{"compound": "D022 VPt3", "space_group": "I4/mmm", "method": "DFT-r2SCAN", "incompressibility [GPa]": 256}